DFT results

C40 TiSi2 [P6222], (11-20) surface, 6.2 Å film | vdW-DF2 | work function φ 4.08 eV [experimental value: TiSi2 (Fddd): work function = 4 eV (approximate mid-value of reported values)]
magnesium hafnium carbide (MgHf₂C) [R3m], (112̄0)-oriented surface, slab thickness = 8.1 Å | r²SCAN | work function φ 3.41 eV